When NaMoTl2F6 (Fm-3m) is calculated with evGW0@r2SCAN, the calculated energy gap is 3.85 eV. When Y2HfTiN2O4 (C2) is calculated with DFT-PBEsol, the compression modulus is 188 GPa. We ran PET-OMat-S (machine-learned potential) on Os2N (P6_3/mmc) and found that its formation energy from the elements is 0.68 eV atom⁻¹. When K2Ag2TiS4 (C222) is calculated with hybrid DFT (HSE06), the lowest optical phonon frequency at Γ (imaginary shown as negative) is 16.84 cm⁻¹. When HfTi2SSe5 (P3m1) is calculated with DFT (r2SCAN) (remark: doubtful: it includes the strain energy of another functional's geometry), the formation energy from the elements is -1.42 eV atom⁻¹. We ran DFT-PBEsol on MgCuP (P-62m) and found that its stiffness matrix element C33 is 197.9 GPa, its stiffness matrix element C44 is 41.03 GPa, its Voigt-Reuss-Hill Poisson ratio ν_VRH is 0.282, its polycrystalline longitudinal elastic wave velocity vl is 6.195 km/s, its aggregate shear-wave velocity VS is 3.416 km/s and its elastic Debye temperature θD is 466.2 K. When Zn2SiO4 (I-42m) is calculated with DFT (LDA) (remark: without LO-TO splitting), the highest phonon wavenumber at q = 0 (without LO–TO splitting) is 917 cm⁻¹. When CsSnAlF6 (P1) is calculated with PET-MAD-S 1.6+D3(BJ) (machine-learned potential), the compression modulus is 26 GPa.